Simulation summary

Formula, Symmetry, Method, Result
BiP₂Y₄, Cmcm, r²SCAN+rVV10, field gradient Vzz (Bi) -29.2 ×10²¹ V/m²; field gradient's asymmetry (Bi) 0.55; quadrupole coupling size (Bi) 298 MHz; highest NQR line (Bi) 48.4 MHz; field gradient Vzz (P) -0.84 ×10²¹ V/m²; field gradient's asymmetry (P) 0.04
In3SnBi, C2/m, r²SCAN+rVV10, field gradient Vzz (Sn) -1.27 ×10²¹ V/m²; field gradient's asymmetry (Sn) 0.65; field gradient Vzz (Bi) -9.38 ×10²¹ V/m²; field gradient's asymmetry (Bi) 0.89; quadrupole coupling size (Bi) 95.8 MHz; highest NQR line (Bi) 14.9 MHz
GeHf₄P, P4/mcc, DFT-r2SCAN, field gradient Vzz (Hf) -5.74 ×10²¹ V/m²; field gradient's asymmetry (Hf) 0.98; quadrupole coupling size (Hf) 468 MHz; highest NQR line (Hf) 90.0 MHz; field gradient Vzz (Ge) 12.5 ×10²¹ V/m²; field gradient's asymmetry (Ge) 0.00
F₁₁Mn₆O, Cm, r²SCAN+U, field gradient Vzz (O) 11.7 ×10²¹ V/m²; field gradient's asymmetry (O) 0.43; quadrupole coupling size (O) 7.27 MHz; highest NQR line (O) 2.11 MHz